DFT results

[SCAN] tetragonal ordered AlP0.4As0.6(100) (space group I-4m2), film thickness 7.9 Å: calculated band-gap energy = 1.52 eV
[r2SCAN meta-GGA] BaNa2S2 (space group P-3m1), Se substituting for S, 1 in 12: unit-cell parameter a = 4.579 angstrom, lattice parameter c = 7.487 angstrom, ⟨dNN⟩ (dopant site, 7-fold coordination) = 3.053 angstrom, ΔV/V (per-atom volumes) = 0.884 %
[PET-OMAD-S+D3(BJ) (machine-learned potential)] rhombohedral ZnCdSSe (space group R3m), I_Se defect, 1 of 7 replaced: energy of substitution = 0.48 eV
[GGA-PBE] SiO2 (space group Cc), (010) surface, 13.2 Å film: ⟨dNN⟩ = 1.592 angstrom, separation of the film's two opposite outermost atomic planes = 12.09 angstrom, shortest interatomic distance d_min = 1.536 angstrom
[r2SCAN meta-GGA] cubic strontium hydride fluoride (space group F-43m): ω_max(Γ) of the simulation cell = 939.7 cm-1, ΔE_mix vs. Fm-3m SrF2 and Fm-3m SrH2 = 5.124 meV per atom
[GGA-PBEsol] cubic indium mononitride: unit-cell parameter a = 4.989 angstrom, ρ = 6.891 g cm⁻³, ⟨dNN⟩ = 2.160 angstrom, mean nearest-neighbour (NN) distance of indium for a coordination number of 4 = 2.160 angstrom; vs experiment: a = 4.98 Å (3C, 298 K), density 6.97 g/cm³ (cubic, X-ray)
[DFT-LDA] rhombohedral NbSiC2(11-20) (space group R3m), film thickness 4.8 Å: workfunction = 4.64 eV
[r2SCAN meta-GGA] Cd2HgZn2S5 (space group R3m): ΔEf = -0.74 eV per atom
[r2SCAN meta-GGA] orthorhombic ordered CdS0.25Te0.75 (space group Pmm2): ω_max(Γ) of the simulation cell = 253.3 cm-1
[r2SCAN meta-GGA] rutile titanium(IV) oxide, neutral H_i defect, cell size N_atoms = 24: max. displacement of host atoms = 0.236 angstrom
[GGA-PBEsol] trigonal Sn2CdAu (space group P-3m1): C13 = 42.70 GPa, C33 = 108.8 GPa, C44 = 17.94 GPa, Poisson's ratio (Voigt–Reuss–Hill average) = 0.370, speed of sound (longitudinal, polycrystalline) = 3.058 km/s, aggregate shear-wave velocity VS = 1.390 km/s
[GGA-PBE] D019 trititanium aluminide(0001), film thickness 6.9 Å (remark: doubtful: it includes the strain energy of another functional's geometry): surface energy γ = 2.04 J m-2
[DFT-LDA] trigonal MoNbSSe3 (space group P3m1), neutral V_Nb defect, vs. pure elements, 24 atoms/cell (remark: doubtful: it includes the strain energy of another functional's geometry): defect formation enthalpy ΔHf = 4.88 eV
[DFT-LDA] trigonal ZnCuO2 (space group P3m1), F_O defect (next to 3 Cu and 1 Zn), 1 of 18 replaced (remark: doubtful: the average over energy may be far from the value at the Fermi level itself, and can even change the other way): D(E) averaged from about 0.4 eV below to about 0.4 eV above EF = 0.724 states/eV per atom
[GGA-PBE] KNaTaNbO6 (space group F-43m) (remark: doubtful): average electron effective mass = 0.41 m₀
[PBE+D3(BJ)] orthorhombic TiHfN2Cl2 (space group Pmm2): Hill shear modulus = 34.32 GPa, isotropic Young's modulus in the Voigt–Reuss–Hill (VRH) scheme = 82.43 GPa